Simulation summary

triclinic rubidium tin aluminum fluoride RbSnAlF₆ (space group P1) / r2SCAN (remark: doubtful) / minimum optical phonon frequency ω$_{min}$ at the Γ point (imaginary modes negative) 24.43 cm^-1 / mean high-frequency relative permittivity 2.372 / n$_{∞}$ (orientational average) 1.540
BAl4Sb3As2 (space group R3m) / SevenNet-0 (machine-learned potential) / minimum optical phonon frequency ω$_{min}$ at the Γ point (imaginary modes negative) 29.15 cm^-1
Al8P5Sb3 (space group Pm) / PET-OMAD-S (machine-learned potential) / minimum optical phonon frequency ω$_{min}$ at the Γ point (imaginary modes negative) 45.55 cm^-1
NbIr3 (space group Pm-3m), +3% uniaxial strain along [111], other dimensions held / r2SCAN / minimum optical phonon frequency ω$_{min}$ at the Γ point (imaginary modes negative) 111.9 cm^-1
Cu2SnS3 (space group Cc) / r2SCAN / minimum optical phonon frequency ω$_{min}$ at the Γ point (imaginary modes negative) 57.11 cm^-1
In4Al2PSb5 (space group P3m1), -3% biaxial strain in the (0001) plane / PBEsol / minimum optical phonon frequency ω$_{min}$ at the Γ point (imaginary modes negative) 21.66 cm^-1
Rh$_{4}$As$_{4}$Te$_{3}$S (space group No. 8) / PBEsol / minimum optical phonon frequency ω$_{min}$ at the Γ point (imaginary modes negative) 105.1 cm^-1
NbPt (space group No. 38) / PBEsol / minimum optical phonon frequency ω$_{min}$ at the Γ point (imaginary modes negative) 77.73 cm^-1